Q: What does TASK on r²SCAN+rVV10 geometries give for 2H-phase WS$_{2}$ (P63/mmc) with 12.5% substitution of Ta for W (dopant density 2.3×10²¹ cm⁻³) (layered bulk crystal, periodic neutral dopants, pristine r2SCAN+rVV10 cell, no SOC) (remark: the same calculation in HSE06 missed its lab check)?
A: The computed energy gap change due to doping, between the band edges of host character is -0.166 eV.

Q: What does TASK on r²SCAN geometries give for SiGe:C (F-43m, N_C = 7.3×10²⁰ cm⁻³, 3.12% of Ge sites) (ordered alloy phase, periodic dopants in the neutral charge state, undoped r2SCAN lattice vectors, spin-orbit effects omitted) (remark: the same calculation in HSE06 missed its lab check; other states lie between the host-like edges)?
A: The computed energy gap change due to doping, between the band edges of host character is -0.045 eV.

Task: estimate the DFT-r2SCAN result for InGaZnO$_{4}$:Ta (R3m, 25% substitution on the Ga site, [Ta] = 3.1×10²¹ cm⁻³) (host crystal with unmixed Ga and Zn layers at its undoped r2SCAN lattice constants, regularly spaced neutral dopants, without spin-orbit effects) (remark: the same calculation in HSE06 missed its lab check; dopant states pin the Fermi level, so the carrier count is an estimate).
Answer: computed energy gap change due to doping, between the band edges of host character 0.175 eV

Task: estimate the LAK on r²SCAN geometries result for Si-doped InGaZnO$_{4}$ (R3m, 4% of In sites, 4.9×10²⁰ cm⁻³) (host crystal with unmixed Ga and Zn layers at its undoped r2SCAN lattice constants, regularly spaced neutral dopants, without spin-orbit effects) (remark: the same calculation in HSE06 missed its lab check).
Answer: computed energy gap change due to doping, between the band edges of host character -0.048 eV

Q: What does HSE06 on r²SCAN geometries give for Ge (Fd-3m) doped with 1.85 at.% substitutional As (8.1×10²⁰ cm⁻³) (periodic neutral impurities, r2SCAN lattice of the undoped host, spin-orbit coupling neglected, conduction band minimum taken at the L point) (remark: this method missed its lab check; the band edge that is followed isn't the host's outermost in this method)?
A: The computed energy gap change due to doping, between the band edges of host character is -0.088 eV.

Q: What does DFT-r2SCAN give for SiGe (F-43m) with P on 6.25% of the Si sites (1.5×10²¹ cm⁻³) (ordered alloy, periodic array of neutral dopants, at the undoped r2SCAN lattice, no spin-orbit coupling) (remark: the same calculation in HSE06 missed its lab check)?
A: The computed energy gap change due to doping, between the band edges of host character is 0.006 eV.

Task: estimate the DFT-r2SCAN result for SnO$_{2}$ (P42/mnm) with a substitutional tungsten concentration of 1.7×10²¹ cm⁻³ (6.25% of the tin positions) (regularly spaced neutral dopants, constrained to the pristine r2SCAN cell, no SO coupling) (remark: the same calculation in HSE06 missed its lab check; dopant states pin the Fermi level, so the carrier count is an estimate).
Answer: computed energy gap change due to doping, between the band edges of host character 0.207 eV

Task: estimate the DFT-r2SCAN result for InGaZnO$_{4}$:Sc (R3m, 25% substitution on the Ga site, [Sc] = 3.1×10²¹ cm⁻³) (host crystal with unmixed Ga and Zn layers at its undoped r2SCAN lattice constants, regularly spaced neutral dopants, without spin-orbit effects) (remark: the same calculation in HSE06 missed its lab check).
Answer: computed energy gap change due to doping, between the band edges of host character 0.251 eV

Task: estimate the LAK on r²SCAN geometries result for InGaZnO$_{4}$:Si (R3m, 11.1% substitution on the Ga site, [Si] = 1.4×10²¹ cm⁻³) (host crystal with unmixed Ga and Zn layers at its undoped r2SCAN lattice constants, regularly spaced neutral dopants, without spin-orbit effects) (remark: the same calculation in HSE06 missed its lab check).
Answer: computed energy gap change due to doping, between the band edges of host character 0.015 eV

Task: estimate the LAK on r²SCAN geometries result for InGaZnO4 (R3m) with Zr on 25% of the In sites (3.1×10²¹ cm⁻³) (crystal with Ga and Zn in separate layers, periodic array of neutral dopants, at the undoped r2SCAN lattice, no spin-orbit coupling) (remark: the same calculation in HSE06 missed its lab check).
Answer: computed energy gap change due to doping, between the band edges of host character 0.197 eV

Task: estimate the HSE06 on r²SCAN geometries result for Si (Fd-3m) doped with 1.56 at.% substitutional Te (7.7×10²⁰ cm⁻³) (regularly spaced neutral dopants, constrained to the pristine r2SCAN cell, no SO coupling) (remark: this method missed its lab check).
Answer: computed energy gap change due to doping, between the band edges of host character -0.133 eV

Q: What does r²SCAN on r²SCAN+rVV10 geometries give for niobium-doped 2H-MoS$_{2}$ (P63/mmc) at a doping level of 3.7×10²⁰ atoms/cm³ (2% Mo-site substitution) (layered bulk crystal, periodic neutral dopants, pristine r2SCAN+rVV10 cell, no SOC) (remark: the same calculation in HSE06 missed its lab check)?
A: The computed energy gap change due to doping, between the band edges of host character is -0.024 eV.

Task: estimate the HSE06 on r²SCAN geometries result for SiGe:Al (F-43m, N_Al = 7.3×10²⁰ cm⁻³, 3.12% of Si sites) (ordered alloy phase, periodic dopants in the neutral charge state, undoped r2SCAN lattice vectors, spin-orbit effects omitted) (remark: this method missed its lab check).
Answer: computed energy gap change due to doping, between the band edges of host character -0.074 eV

Q: What does HSE06 on r²SCAN geometries give for F-43m 3C-SiC with 1.56% Bi occupancy of the Si site (7.6×10²⁰ cm⁻³) (regularly spaced neutral dopants, constrained to the pristine r2SCAN cell, no SO coupling) (remark: this method missed its lab check)?
A: The computed energy gap change due to doping, between the band edges of host character is -0.020 eV.

Q: What does LAK on r²SCAN geometries give for 4H-SiC (P63mc) doped with 3.8×10²⁰ cm⁻³ P (0.781% of the C sublattice) (uncharged dopants in a regular array, each on a quasi-cubic site next to 4 silicon atoms, r2SCAN lattice as before doping, 3m symmetry at the dopant, SOC ignored) (remark: the same calculation in HSE06 missed its lab check; another form is close in energy, and other methods may prefer it)?
A: The computed energy gap change due to doping, between the band edges of host character is -0.050 eV.

Task: estimate the LAK on r²SCAN geometries result for Y-doped InGaZnO$_{4}$ (R3m, 6.25% of Ga sites, 7.7×10²⁰ cm⁻³) (host crystal with unmixed Ga and Zn layers at its undoped r2SCAN lattice constants, regularly spaced neutral dopants, without spin-orbit effects) (remark: the same calculation in HSE06 missed its lab check).
Answer: computed energy gap change due to doping, between the band edges of host character 0.070 eV

Q: What does HSE06 on r²SCAN geometries give for heavily nitrogen-doped Si$_{3}$Ge (P-4m2) with 4.17% silicon-site substitution (1.5×10²¹ cm⁻³) (ordered alloy, periodic array of neutral dopants, site beside 4 Si, at the undoped r2SCAN lattice, site symmetry m, no spin-orbit coupling) (remark: not checked against measurements; another form is close in energy, and other methods may prefer it; other states lie between the host-like edges)?
A: The computed energy gap change due to doping, between the band edges of host character is 0.073 eV and the computed HOMO–LUMO gap of the doped supercell over the sampled k-points is 0.624 eV.

Q: What does DFT-r2SCAN give for InAs:Se (F-43m, N_Se = 5.6×10²⁰ cm⁻³, 3.12% of As sites) (ordered neutral dopants, r2SCAN+rVV10 lattice parameters of the pristine host, spin-orbit coupling neglected) (remark: the same calculation in HSE06 missed its lab check)?
A: The computed energy gap change due to doping, between the band edges of host character is -0.009 eV.

Q: What does HSE06 on r²SCAN geometries give for InGaZnO$_{4}$:La (R3m, 25% substitution on the In site, [La] = 3.1×10²¹ cm⁻³) (host crystal with unmixed Ga and Zn layers at its undoped r2SCAN lattice constants, regularly spaced neutral dopants, without spin-orbit effects) (remark: this method missed its lab check)?
A: The computed energy gap change due to doping, between the band edges of host character is 0.333 eV.

Task: estimate the LAK on r²SCAN geometries result for Si$_{3}$Ge (space group P-4m2) in which N replaces 6.25% of the Ge atoms (7.5×10²⁰ cm⁻³) (ordered alloy, periodic array of neutral dopants, at the undoped r2SCAN lattice, site symmetry m, no spin-orbit coupling) (remark: not checked against measurements; another form is close in energy, and other methods may prefer it; other states lie between the host-like edges).
Answer: computed energy gap change due to doping, between the band edges of host character 0.026 eV

Q: What does HSE06 on r²SCAN geometries give for heavily phosphorus-doped 3C-SiC (F-43m, doping concentration 1.5×10²¹ cm⁻³, 3.12% Si-site substitution) (regularly spaced neutral dopants, constrained to the pristine r2SCAN cell, no SO coupling) (remark: this method missed its lab check)?
A: The computed energy gap change due to doping, between the band edges of host character is -0.043 eV.

Q: What does TASK on r²SCAN geometries give for heavily La-doped In$_{2}$O$_{3}$ (Ia-3) with 3.12% substitution on the In sublattice (9.5×10²⁰ cm⁻³) (periodic neutral impurity centers of point group 2, first coordination shell of 6 O, pristine r2SCAN lattice vectors, non-SOC calculation) (remark: the same calculation in HSE06 missed its lab check; another form is close in energy, and other methods may prefer it)?
A: The computed energy gap change due to doping, between the band edges of host character is 0.131 eV.

Q: What does TASK on r²SCAN geometries give for Ge (Fd-3m) doped with 0.463 at.% substitutional P (2.0×10²⁰ cm⁻³) (periodic neutral impurities, r2SCAN lattice of the undoped host, spin-orbit coupling neglected, conduction band minimum taken at the L point) (remark: the same calculation in HSE06 missed its lab check; the band edge that is followed isn't the host's outermost in this method)?
A: The computed energy gap change due to doping, between the band edges of host character is -0.019 eV.

Task: estimate the TASK on r²SCAN geometries result for InGaZnO$_{4}$:F (R3m, 6.25% substitution on the O site, [F] = 3.1×10²¹ cm⁻³) (crystal with Ga and Zn in separate layers, periodic array of neutral dopants, site beside 1 Ga and 3 Zn, at the undoped r2SCAN lattice, site symmetry 3m, no spin-orbit coupling) (remark: the same calculation in HSE06 missed its lab check; another form is close in energy, and other methods may prefer it).
Answer: computed energy gap change due to doping, between the band edges of host character 0.035 eV